First-principles data

dissociation of adsorbed AlHF into adsorbed AlF and H on Rh(111) by r2SCAN+rVV10//rev-vdW-DF2 (remark: the same calculation in rev-vdW-DF2 missed its lab check; a bond is so stretched that an adsorbate may be little more than its pieces; the slab's lower magnetic state isn't used) -> forward activation barrier from the adsorbed reactant 0.03 eV
Ir [Fm-3m], Co on Ir's site at the 1/2⟨110⟩ edge dislocation, Burgers vector 1/2⟨110⟩, line along ⟨112⟩, glide plane (111), one defect per 9.4 Å of line by GGA-PBEsol -> distance between Co and its closest neighboring atom in the bulk 2.68 Å, net charge on the cobalt atom from Löwdin population analysis, in the bulk 0.37 e, Hirshfeld moment on the Co atom in the bulk crystal 1.06 μB
Janus WSSe homobilayer with atomic sequence Se-W-S-S-W-Se and stacking sequence AbA BcB from bottom to top, site letters run upward through the stack, cations lowercase and anions uppercase by LDA (remark: not checked against measurements) -> energy of the valence band top measured from the vacuum level above -4.715 eV, CBM vs. vacuum (top surface) -3.736 eV
Cu_Ni substitutional defect at the (110) twin boundary in MnP-type NiSi, substitutional at a Ni site 2.7 Å from the GB plane, one solute per 0.68 nm² by r²SCAN (remark: not checked against measurements) -> solute binding energy relative to a substitutional site in bulk NiSi, negative if bound -0.06 eV